Calculated properties

Q: What does r²SCAN give for the 12 non-hydroxyl O atoms (those within 4 Å of the defect) at interstitial H (charge +1; as a hydroxyl; nearest metals Zn at 2.3 Å, Zn at 2.3 Å, Zn at 2.6 Å, Zn at 2.6 Å and Zn at 2.7 Å) in amorphous In-Zn mixed oxide with a molar In-to-Zn ratio of 1:5 (remark: not checked against measurements; a learned potential made the glass; without the cell's charged background, about 0.2 eV higher per unit of positive charge)?
A: The average initial-state O 1s BE shift vs. the same atoms in the defect-free cell is -0.05 eV.

Q: What does HSE06 on r²SCAN geometries give for interstitial Ca at the 90° Shockley partial in Si (elemental silicon) [Fd-3m, no. 227] (Burgers vector 1/6⟨112⟩, line along ⟨110⟩, glide plane (111), core structure: glide set, with the double-period reconstruction, one defect per 15.4 Å of line) (remark: the same calculation in r2SCAN missed its lab check)?
A: The E$_b$ to the dislocation (q = +2, E$_b$ > 0 attractive) is 2.03 eV and the E$_b$ to the dislocation (q = +1, E$_b$ > 0 attractive) is 2.07 eV.

Q: What does PBEsol ΔSCF on HSE06 geometries give for an O atom (bonded to 3 Al at 1.77 to 1.82 Å; 2.3 Å from the defect's centre; 2.8 Å into the amorphous Al2O3 from the interface) at an O vacancy (charge +1; spin moment 1 μB; 4.4 Å into the amorphous Al2O3 from the interface) in a stack of amorphous Al$_2$O$_3$ on the (-201) surface of β-Ga$_2$O$_3$ (remark: atoms' shifts narrowly missed their lab check; one small model of the interface; the glass has partly ordered; the mean of any spin-split line)?
A: The O 1s chemical shift relative to the same atom in the absence of the defect is 0.89 eV.

Q: What does a mean-field microkinetic model on optB88-vdW//rev-vdW-DF2 (worse than guessing on published processes) give for thermal ALD of CuAl on Al/Cu-terminated η2-CuAl(001) (axes b < c < a) from Cu(hfac)2, then AlH3(N(CH3)3) (doses: 10 Pa for 2 s then 100 Pa for 10 s, with 5 s purges, hfac: hexafluoroacetylacetonate) (remark: this model missed its lab check; the precursor already loosens a ligand as it lands; the model has no sink for the precursor's carbon, so any that stays limits growth; some by-products' volatility is assumed; saturation is unsure, as dense layers rebuild the surface; the cycles deposit an excess of the co-reactant's metal, with solid Al2O3 favoured; the co-reactant alone keeps depositing its own metal)?
A: The net Al growth per cycle at 100 °C is 150 atoms/nm², the net Cu growth per cycle at 100 °C is 0.00 atoms/nm², the net Al growth per cycle at 200 °C is 40000 atoms/nm² and the net Cu growth per cycle at 200 °C is 0.00 atoms/nm².

Task: estimate the RPBE on rescaled PBEsol geometries result for adsorbed atomic C on the (111) surface of Rh [Fm-3m] (unreconstructed, with the B step (close-packed, with a triangular microfacet), on the vicinal (332) surface with terraces 12.3 Å wide, one C per 8.0 Å of step) (remark: the same calculation in r2SCAN+rVV10 missed its lab check; a single point with large forces left, so relaxing it would change the energy).
Answer: energetic preference for the best step site over the best terrace site (positive for accumulation at steps) 0.26 eV, change in step energy per unit length on moving C from the terrace to the step -32 meV/Å, log10 enrichment factor of the preferred step site over the preferred terrace site from dilute-limit Boltzmann statistics at 25 °C 4.4, log10 enrichment factor of the preferred step site over the preferred terrace site from dilute-limit Boltzmann statistics at 200 °C 2.7 and log10 enrichment factor of the preferred step site over the preferred terrace site from dilute-limit Boltzmann statistics at 400 °C 1.9

Q: What does PBEsol give for interstitial Ti in α-quartz GeO2 [P3121] (in the lowest form on its migration path) (remark: not checked against measurements)?
A: The lowest of the three principal elastic dipole components, charge +2, Fermi level pinned to the VBM (positive = lattice dilation) is 1.0 eV, the intermediate principal component of the defect elastic dipole in charge state +2, Fermi energy at the valence-band maximum, positive for a defect that expands the host is 4.6 eV and the maximum principal elastic dipole, charge +2, E$_F$ − E$_{VBM}$ = 0 (positive for expansion) is 8.9 eV.

Q: What does PBE0-D3(BJ)/SMD//B3LYP-D4 give for water-induced Ge–O bond scission in aqueous Ge(OH)$_3$-OGe(OH)$_3$ (a molecular model of GeO$_2$) (etchant at 1 mol/L, no additional explicit waters, associative path other than the lowest found) (remark: this method missed its lab check)?
A: The overall free-energy barrier ΔG‡ (25 °C, largest climb from the reactants or any earlier minimum) is 104.5 kJ/mol.

Task: estimate the r²SCAN result for an O atom (bonded to 3 In and 1 Zn; 2.93 Å from the defect) at an O vacancy (charge +2; the missing O was bonded to 3 In; nearest metals In at 2.3 Å, In at 2.4 Å, In at 2.5 Å, Zn at 3.2 Å and In at 3.4 Å) in amorphous phase of In-Ga-Zn-O with 2:1:2 cation stoichiometry (remark: not checked against measurements; a learned potential made the glass; includes a lasting rearrangement of the glass; without the cell's charged background, about 0.2 eV higher per unit of positive charge; with the core hole its sign may differ).
Answer: initial-state O 1s core-level shift (CLS) from the mean O binding energy in the defect-free film 0.84 eV and initial-state O 1s core-level shift (CLS) from the same atom's binding energy in the pristine structure 0.41 eV

Task: estimate the HSE06 result for O interstitial near the amorphous HfO$_2$/amorphous InGaZnO$_4$ interface (0.7 Å into the amorphous InGaZnO4 from interface 1, bonded to 1 In + 1 O at charge +1, bonded to 1 Ga + 1 In + 1 Zn at charge -2, Fermi level at the VBM of amorphous InGaZnO4, against O2 molecules) (remark: one site in one model; includes a wider rearrangement of the stack; the defect moves or rebonds away from this site; not converged with the cell's size; its depth differs with its charge; not checked against measurements).
Answer: defect formation energy in charge state -2 5.57 eV

Task: estimate the TASK on r²SCAN geometries result for the P6₃mc phase of ZnO with 1.39% of its zinc atoms replaced by yttrium (5.9×10²⁰ cm⁻³) (periodic dopants in charge state q = 0, undoped lattice parameters from r2SCAN, w/o SOC) (remark: not checked against measurements).
Answer: VBM energy of the doped crystal relative to the pristine VBM, after alignment at the host cores -0.013 eV, valence-band-edge spectral weight after doping 96 %, VBM weight on Y 0.0 %, ΔE$_{CBM}$ (doped minus undoped, host cores aligned) -0.007 eV, Bloch spectral weight of the CB edge 98 % and Y character at the bottom of the conduction band 0.8 %

Q: What does r²SCAN with HSE06 band edges give for $\mathrm{Ru_{Zr}}$ in Pb$_2$ZrTiO$_6$ (lead zirconate titanate 50/50) [R3m, no. 160]?
A: The ZPL (e⁻ capture at q = +1) is 2.06 eV, the relaxation energy E$_{rel}$ (electron capture, initial charge +1) is 0.62 eV, the mean phonon energy E$_{ph}$ for capture of an electron by the +1 charge state is 69 meV, the lower limit of the Huang-Rhys parameter for electron capture at q = +1 is 9.0, the classical barrier for electron capture by multiphonon emission at a center of charge +1 is 0.83 eV and the emission FWHM at room temperature for electron capture in charge state +1 is 0.53 eV.

Task: estimate the DD-r²SCAN result for the ($\mathrm{Ti_{Mg}}$–$\mathrm{F_{O}}$) defect complex in rocksalt magnesium monoxide (lowest-energy structure taken separately for each charge) (remark: a doubtful electronic state; not checked against measurements).
Answer: ε(+1/0) − E$_v$ 7.51 eV, pressure dependence of the (+1/0) level above E$_V$, d(E$_T$ − E$_V$)/dP 9 meV/GPa and pressure coefficient of the energy separation from the (+1/0) level up to the CBM 55 meV/GPa